compound  space group  method  calculated lowest direct band-gap energy E<sub>dir</sub> [eV]
spinel ZnIn2O4  Fd-3m  HSE03  2.736